Calculations on an O atom (in C11H10Co2O5; bonded to C, and to 3 Mo of the surface) of the adsorbed product of the step CCTBA → CO* + C11H10Co2O5* (CCTBA dissociates at its Co-C bond) on clean Mo(110) surface (at a coverage of 0.89/nm²) with r²SCAN+rVV10 (remark: the product may have lower forms) yield a bond length O-C of 1.34 Å, a shortest bond length O-Mo (to the surface) of 2.28 Å, a longest bond length O-Mo (to the surface) of 2.35 Å and a height above the adsorbate-free surface's top heavy atom of 1.6 Å.

Calculations on the P_C–B_C complex in 4H-silicon carbide (4H polytype, charge +1, spin 1/2, on the quasi-cubic site of C and the quasi-cubic site of C, about C1 symmetry, nucleus: Si with 3 C at 1.88 to 1.89 Å and 1 B at 1.94 Å, 1.94 Å from the atom with the most spin, mean of 2 alike) with HSE yield a net spin on the atom (in its Voronoi cell) of 0.004 electrons, a net s spin on the atom (in its PAW sphere) of -0.002 electrons, a net p spin on the atom (in its PAW sphere) of -0.004 electrons and a net d spin on the atom (in its PAW sphere) of 0.005 electrons.

With rev-vdW-DF2, we obtain for Sc substituting for one Al atom in the top layer of Al/Rh-terminated RhAl(110) a height of Sc above the clean surface's top atoms of 0.22 Å, a displacement of Sc from the lattice site of 0.22 Å, a distance from Sc to the nearest Rh of 2.68 Å, a distance from Sc to the nearest Al of 3.04 Å, a Bader charge of Sc of 1.44 e and a largest displacement of a host atom of 0.08 Å.

With ωB97X-D3(BJ), we obtain for the reactant complex of the gas-phase ligand exchange SiH3Br + AlH3 → SiH4 + AlH2Br (singlet) a Si-Br distance (bond that the reaction breaks) of 2.26 Å, a Si-Br Mayer bond order (bond that the reaction breaks) of 0.98, a Al-H distance (bond that the reaction breaks) of 1.60 Å, a Al-H Mayer bond order (bond that the reaction breaks) of 0.91, a Si-H distance (bond that the reaction forms) of 2.87 Å and a Si-H Mayer bond order (bond that the reaction forms) of 0.04.

With r²SCAN, we obtain for a Zn atom (bonded to 3 O and 1 H; to 4 O without the defect; 1.84 Å from the defect) at an O vacancy holding one H (charge +1; as H on metal; the missing O was bonded to 2 In and 2 Zn; nearest metals Zn at 1.9 Å, Zn at 2.2 Å, In at 2.4 Å, In at 2.4 Å and Zn at 3.1 Å) in amorphous In-Zn oxide (In:Zn = 1:3) (remark: not checked against measurements; a learned potential made the glass; without the cell's charged background, about 0.2 eV higher per unit of positive charge; with the core hole its sign may differ) an initial-state Zn 1s binding-energy shift (relative to its element's mean in the defect-free film) of 0.85 eV and an initial-state Zn 1s binding-energy shift (relative to the same atom without the defect) of 0.59 eV.

Calculations on the gas-phase ligand exchange NiCl2 + In(CH3)3 → Ni(CH3)Cl + In(CH3)2Cl with ωB97M-V//ωB97X-D3(BJ) (remark: not checked against measurements) yield a reaction enthalpy at 298 K of -4.4 kJ/mol, a Gibbs energy of reaction at 100 °C and 1 bar of -10.4 kJ/mol, a Gibbs energy of reaction at 200 °C and 1 bar of -12.3 kJ/mol, a Gibbs energy of reaction at 300 °C and 1 bar of -14.2 kJ/mol and a Gibbs energy of reaction at 400 °C and 1 bar of -16.1 kJ/mol.

With LAK on r²SCAN geometries, we obtain for an O atom (bonded to 2 In, 1 Ga and 1 Zn; 2.81 Å from the defect) at an O vacancy holding one H (charge -1; as H on metal; the missing O was bonded to 1 In and 2 Ga; nearest metals Ga at 1.7 Å, Ga at 1.8 Å, In at 2.4 Å, Zn at 2.8 Å and Zn at 3.2 Å) in amorphous InGaZnO4 (remark: such values missed their lab check; a learned potential made the glass; metals trap two of the electrons, and in HSE06 such forms are almost never as stable as charge +1) a quadrupole coupling C_Q of ¹⁷O of 4.54 MHz.

Calculations on SiH3CH3* → CH3* + SiH3* on the (111) face of NiSi, Ni/Si-terminated, with 1.9 acac nm⁻² preadsorbed (1.54 nm² cell, acac: acetylacetonate) with optB88-vdW//rev-vdW-DF2 (remark: the same calculation in rev-vdW-DF2 missed its lab check on clean surfaces' barriers; only an estimate, as no saddle converged) yield an activation barrier from the adsorbed reactant of 1.61 eV, a reverse activation barrier from the separately adsorbed products of 2.47 eV and an energy of the transition state relative to the gas-phase reactant of 1.10 eV.

With DD-r²SCAN + one-dimensional multiphonon theory with HSE06 coupling, we obtain for the point defect C_Al in sapphire (aluminium oxide) (M_tot = 1 μ_B at q = 0, M_tot = 0 μ_B at q = -1) (remark: it has rearranged away from the named sites; depends on where the coupling is taken; such values missed their lab check badly, and real capture can be far faster) a direct multiphonon capture cross-section at 300 K (electron capture at charge 0) of 9.1e-16 cm².

With HSE06 ΔSCF on r²SCAN+rVV10 geometries, we obtain for an O atom (in C2H3O2; bonded to C, and to In of the surface; accepting an H bond from O) of reacted acetic acid (split into C2H3O2 (on In) and H (on O)) on hydroxylated bixbyite In2O3(111), with 3.4 bridging OH per nm² (coverage 0.56 per nm²) (remark: other products may be lower) a core-level O 1s binding energy (from the vacuum level of the adsorbate-free surface, calibrated to one measured line) of 536.34 eV and a core-level O 1s binding-energy shift (relative to the substrate's own line) of 2.52 eV.

Calculations on the O_i–H_i complex in monoclinic hafnium dioxide in P21/c, monoclinic (overall spin moment 1 μB when the defect charge is -2, 0 μB when it is -3, metastable arrangement when it is -2) with DD-r²SCAN (remark: one charge is never the lowest (negative U); the pair isn't bound at some charges; such values missed their lab check) yield a vertical emission energy if radiative (electron capture at charge -2) of 1.16 eV and a vertical photoionization energy (electron release from charge -3) of 4.90 eV.

Calculations on an ordered monolayer of the thiol C2H6S (R-SH → RS* + H*, R = ethyl, H* on a surface anion) on bare (10-10) surface of AlN (grafting density 2.59 molecules/nm², 2 per simulation cell) with BEEF-vdW on rev-vdW-DF2 geometries (remark: not checked against measurements) yield a reaction energy per molecule (from the uncoated surface and the gas, negative if favourable) of -2.87 eV.

Calculations on the ligand transfer F* + SiCl4 → Cl* + SiFCl3, which hands Cl to the added Ga atom (originally bonded to 6 F) on (01-12) GaF3 with one additional GaF3 unit (2.01 nm^2 surface supercell) with ωB97M-V//r²SCAN+rVV10 (remark: r2SCAN+rVV10 missed its lab check on barriers; includes a rearrangement after desorption; the barrier may be largely the molecule's release from another site) yield an overall barrier (largest rise from any state to a later one, desorption included) of 0.71 eV.

Calculations on F randomly substituted for Ni in cubic nickel monoaluminide in Pm-3m, cubic (12% of Ni sites, equivalent to 6.1 per 100 total lattice sites) with r²SCAN on PBEsol geometries (remark: many defects may have changed form on relaxing) yield a rough share of the projected density of states at the Fermi level (on Ni) of 89 %, a rough share of the projected density of states at the Fermi level (on Al) of 10 % and a rough share of the projected density of states at the Fermi level (on F) of 1 %.

Calculations on polar orthorhombic (Pca21) ZrO2 with Ge on 6.25% of the cation sites and Ti on 6.25% of the cation sites (stress-free, one quasi-random Zr28Ge2Ti2O64 cell, uniform polarization reversal with the polar and spacer layers swapping roles) with r²SCAN+rVV10 (remark: not checked against measurements; the polar phase is strongly distorted) yield a switching barrier of 3.0 meV per formula unit, an energy of the reversed state relative to the start, with the dopants left in place of -2.6 meV per formula unit and a spontaneous polarization (half the charge switched along c) of 32.9 μC/cm².

With PBEsol on HSE06 geometries, we obtain for the V_Ge–N_Ge complex in germanium-I (at the measured lattice, charge 0, spin 1/2, about Cs symmetry, nucleus: Ge with 3 Ge at 2.47 to 2.55 Å, 3.53 Å from the atom with the most spin, mean of 2 alike) (remark: probably depends on the cell's size; sensitive to the k-mesh; the isotropic part lacks core polarization) an isotropic ⁷³Ge hyperfine coupling a of -24.7 MHz and an axial ⁷³Ge hyperfine coupling b (A∥ = a + 2b) of -1.62 MHz.

With r²SCAN, we obtain for a Ge dangling bond (backed by three Ge) near the interface of GeO2 on Ge(001) (1.5 Å into the Ge from interface 2, total charge -1, reaction: Ge-H + H in a bond of the channel → bare Ge + H2) (remark: one path at one site in one model; the bonds that change differ from those named; may include a change elsewhere in the stack; an end point may not be fully relaxed; not checked against measurements) an energy of the initial state relative to the neutral dangling bond alone, H2 in the gas and an electron at the conduction edge of Ge of 0.10 eV and an energy of the transition state relative to the neutral dangling bond alone, H2 in the gas and an electron at the conduction edge of Ge of 1.32 eV.

Calculations on an ordered monolayer of the carboxylic acid C7H6O2 (R-COOH → RCOO* + H*, R = phenyl, H* on a surface anion) on bare GaN(10-10) (2.43 molecules per nm², 2 per cell) with optB88-vdW on rev-vdW-DF2 geometries (remark: this kind of calculation missed its lab check; such changes were mostly too negative) yield a change in work function on coating (the step in the vacuum level, with no band bending) of -1.33 eV.

With r²SCAN, we obtain for a Ga atom (neighbours O at 1.85, 1.86 and 1.91 Å; H at 1.55 Å; nearest metal Zn at 2.96 Å; 1.55 Å from the defect) at an O vacancy holding two H (charge 0; as one H on metal and a hydroxyl; the missing O was bonded to 2 In and 1 Ga; nearest metals Ga at 1.9 Å, In at 2.3 Å, In at 2.5 Å, Zn at 3.2 Å and Zn at 3.8 Å) in In-Ga-Zn oxide (amorphous, 5:1:6 metal atomic ratio) (remark: not checked against measurements; a learned potential made the glass; it may ionize in a larger cell; with the core hole its sign may differ) an initial-state Ga 1s binding-energy shift (relative to its element's mean in the defect-free film) of 0.42 eV and an initial-state Ga 1s binding-energy shift (relative to the same atom without the defect) of 0.20 eV.

Calculations on an O atom (bonded to 2 In and 2 Zn; 3.77 Å from the defect) at an O vacancy (charge 0; the missing O was bonded to 4 In; nearest metals In at 1.4 Å, In at 2.0 Å, In at 2.4 Å, In at 2.8 Å and Zn at 3.7 Å) in a-In-Zn-O (cation ratio In:Zn = 2:1) with r²SCAN (remark: such values missed their lab check; a learned potential made the glass) yield a quadrupole coupling C_Q of ¹⁷O of -1.89 MHz and a field-gradient asymmetry η of 0.46.

With PW6B95-D3(BJ)//ωB97X-D3(BJ), we obtain for NbBr5 + (CH3)2NNH2 → Nb(CH3N(CH3)NH)Br4 + HBr (protonolysis, gas phase) (remark: the same calculation in ωB97M-V missed its lab check on activation energies) an activation enthalpy at 298 K (from separated reactants, singlet path) of -16.5 kJ/mol.

Calculations on an O vacancy near the interface of nitrided SiO2 on 4H-SiC(11-20) (distance to interface 1 = 0.6 Å, in a-SiO2, Si coordination number 2) with HSE (remark: one site in one model; one charge is only metastable; the defect moves or rebonds away from this site; this method missed its lab check; includes rebonding) yield a vertical level above valence band of 4H-SiC (charge -2 to -1) of 2.54 eV, a relaxation energy after the vertical transition (charge -2 to -1) of 0.82 eV and a mass-weighted displacement ΔQ between the charge states (-1/-2) of 11.5 amu^½ Å.

With r²SCAN ΔSCF on r²SCAN+rVV10 geometries, we obtain for a Si atom (in C8H22N2Si; bonded to H and 2 N, and to 2 Ru of the surface) of reacted SiH2(NHtBu)2 (turned into C8H23N2Si (with H from the slab, on Ru)) on 1 ML H(fcc)/Ru(0001) (at a coverage of 0.63/nm²) (remark: not checked against measurements; other products may be lower) a core-level Si 2p3/2 binding-energy shift (relative to Si bonded to 2 H and 2 N in gaseous SiH2(NHtBu)2, after adding the adsorbate-free surface's work function) of -0.01 eV, an initial-state part of the Si 2p3/2 shift (relative to Si bonded to 2 H and 2 N in gaseous SiH2(NHtBu)2, after adding the adsorbate-free surface's work function) of 2.84 eV and a final-state (screening) part of the Si 2p3/2 shift (relative to Si bonded to 2 H and 2 N in gaseous SiH2(NHtBu)2, after adding the adsorbate-free surface's work function) of -2.85 eV.

Calculations on the surface reaction CH3CHCH2* → CH2CHCH2* + H* over IrSi(011), Si-terminated, axes b < a < c, with a preadsorbed Si density of 15.3 per nm² (cell cross-section 1.57 nm^2) with r²SCAN+rVV10//rev-vdW-DF2 (remark: the same calculation in rev-vdW-DF2 missed its lab check on clean surfaces' barriers; the surface itself rearranges; the barrier may be too high, as the path starts above the reactants' lowest state; the layer is metastable) yield an activation barrier from the adsorbed reactant of 1.74 eV.

Calculations on atomic N adsorbed on InP(100)-(2×2), ending in P dimers with one H each (coverage 0.72 per nm², reacted: NH (with H from the surface, on In and P)) with HSE06-D3//r²SCAN+rVV10 (remark: not checked against measurements; other products may be lower) yield a reactive adsorption energy from the gas (negative if exothermic) of -4.13 eV.

Calculations on solid C7H20BNOSi (SMILES [BH3-][N+]1([Si](C)(C)C)CCOCC1) (crystal of discrete molecules packed in P21/c, 4 f.u. in the primitive cell) with rev-vdW-DF2 (remark: this method missed its lab check on differences between like compounds; this functional's sublimation energies depend on the pseudopotentials) yield a static sublimation energy (no vibrations) of 107.7 kJ/mol, a sublimation enthalpy at 298 K of 102.3 kJ/mol, an energy to separate the crystal into unrelaxed molecules of 110.2 kJ/mol and an energy change of a free molecule on relaxing from its shape in the crystal of -2.6 kJ/mol.

With r²SCAN with a full core hole, we obtain for an O atom (of a hydroxyl; neighbours Ga at 1.91 Å (which has 4 O), Ga at 1.95 Å (5 O); H at 1.016 Å; 1.02 Å from the defect) at interstitial H (charge +1; as a hydroxyl; nearest metals Ga at 2.3 Å, Ga at 2.5 Å, In at 2.7 Å, In at 3.1 Å and In at 3.3 Å) in amorphous In-Ga oxide (In:Ga = 2:1) (remark: such values missed their lab check; a learned potential made the glass; includes a lasting rearrangement of the glass) a shift of the onset of the O K-edge absorption (relative to the same atom without the defect) of 1.37 eV and a shift of the centroid of the O K-edge absorption (relative to the same atom without the defect) of 1.42 eV.

With DD-RSH-CAM, we obtain for the point defect Mo_Zn in orthorhombic magnesium zinc oxide (MgZnO2) in Pmc21, orthorhombic (atomically ordered alloy) (remark: this charge state isn't settled) a distance from the Mo atom to its nearest neighbour, O (charge 0) of 2.00 Å and a displacement of the Mo atom from the lattice site (charge 0) of 0.34 Å.

Calculations on the Nb_Sn–Al_Sn complex in tetragonal rutile stannic oxide (charge +1, spin 1/2, about Cs symmetry, nucleus: Sn with 6 O at 2.01 to 2.22 Å, 2.22 Å from the atom with the most spin) with DD-PBE0 on HSE06 geometries (remark: the isotropic part lacks core polarization) yield an isotropic ¹¹⁹Sn hyperfine coupling a of 92.0 MHz and an axial ¹¹⁹Sn hyperfine coupling b (A∥ = a + 2b) of 4.65 MHz.

With rev-vdW-DF2, we obtain for Al–amidinate cleavage on Al/Ru-terminated RuAl(110) (Al(N(CH3)2)2(Me-amd)* → Al(N(CH3)2)2* + Me-amd*) (Me-amd: N,N'-dimethylacetamidinate) a Al-N distance in the transition state (breaking bond) of 2.32 Å, a magnitude of the transition state's imaginary frequency (rigid slab) of 113 cm-1, a net Bader charge on the adsorbate in the transition state of 0.07 e and a zero-point correction to the forward barrier of 0.03 eV.

With HSE06 ΔSCF on r²SCAN geometries, we obtain for the Ga_Zr–Al_Zr complex in monoclinic zirconium oxide in P21/c, monoclinic (charge -2, atom: O with 1 Al at 1.92 Å and 2 Zr at 2.13 to 2.17 Å, 1.9 Å from the defect) (remark: such values missed their lab check) a core-level O 1s binding-energy shift (relative to the same site in the perfect crystal) of -0.97 eV and a core-level O 1s binding-energy shift (relative to the mean over O's sites in the perfect crystal) of -0.72 eV.

Calculations on an O atom (bonded to 3 Ga; 3.52 Å from the defect) at an O vacancy holding one H (charge -1; as H on metal; the missing O was bonded to 3 Ga; nearest metals Ga at 1.6 Å, Ga at 1.7 Å, Ga at 2.2 Å, Ga at 3.2 Å and Ga at 3.3 Å) in a-Ga-Zn-O (cation ratio Ga:Zn = 5:1) with HSE06 on r²SCAN geometries (remark: such values missed their lab check; a learned potential made the glass; metals trap two of the electrons) yield a quadrupole coupling C_Q of ¹⁷O of 6.17 MHz.